Calculated properties

1. gamma-GaSe, (0001) plane strained biaxially by +1.2%: PET-OMAD-S+D3(BJ) (machine-learned potential) lowest zone-center optical phonon frequency (negative if imaginary) 49.60 1/cm
2. AlN: DFT-LDA lowest zone-center optical phonon frequency (negative if imaginary) 238.9 1/cm
3. Ce3Ga [Pm-3m]: DFT-LDA lowest zone-center optical phonon frequency (negative if imaginary) 38.44 1/cm
4. trigonal Te [P3121], +3% strain along [1-100], no Poisson relaxation: SevenNet-l3i5+D3(BJ) (machine-learned potential) lowest zone-center optical phonon frequency (negative if imaginary) 57.55 1/cm
5. epsilon-InSe [P-6m2], -2.4% biaxial strain in the (0001) plane: PBE+D3(BJ) lowest zone-center optical phonon frequency (negative if imaginary) 16.76 1/cm
6. SnGeO4 [Cmmm], +1.5% shear strain between [010] and [001]: SevenNet-0 (machine-learned potential) lowest zone-center optical phonon frequency (negative if imaginary) 132.9 1/cm
7. CaGa2SnO6 [R-3], pressure: 3 GPa: DFT (PBEsol) lowest zone-center optical phonon frequency (negative if imaginary) 125.9 1/cm, orientationally averaged electronic relative permittivity εr,∞ 3.586, directionally averaged long-wavelength refractive index 1.894, linear birefringence (e-ray index minus o-ray index) -0.198
8. ThPt2Ge2 [I4/mmm]: DFT (PBEsol) lowest zone-center optical phonon frequency (negative if imaginary) -50.23 1/cm